Computed values

CaMnSi2O6 (C2/c) was studied in r2SCAN meta-GGA, where its formation energy equals -2.94 eV/atom. Experimentally, it has a formation enthalpy of -2947.2 kJ/mol (clinopyroxene, 298 K).

Within GGA-PBE, Cs2SnGeBi2 (P3m1) is found to have a magnetic moment of 0.00 μB/atom.

Fe2BrF5 (Imm2) was studied in r2SCAN+U, where its density equals 3.95 g/cm³ and its energy above competing phases equals 87 meV/atom.

Within r2SCAN meta-GGA, PtCuBe2 (P4/mmm) is found to have a volume of 10.6 Å³/atom.

Lu2ZrO4Te (P4/mmm) was studied in r2SCAN meta-GGA, where its formation energy equals -3.32 eV/atom.

Rb3CoCl5 (I4/mcm) was studied in r2SCAN+U, where its volume equals 30.6 Å³/atom.

Within PBE with spin-orbit coupling, by independent particles and with the shift to HSE06's gap, Rb2AgIrCl6 (Fm-3m) (gap: HSE06, wavelength: 589, thickness: 500) is found to have an electronic permittivity by independent particles with spin-orbit coupling of 4.24.

Ba2PdO2Cl2 (I4/mmm) was studied in GGA-PBE, where its formation energy equals -2.00 eV/atom.